Calculated properties

| Crystal | Space group | Method | ΔE(VB1–VB2) [eV] |
|---|---|---|---|
| RuAsSe | #14 | r²SCAN | 0.34 |
| InGaSe3 | P61 | r²SCAN+rVV10 | 0.00 |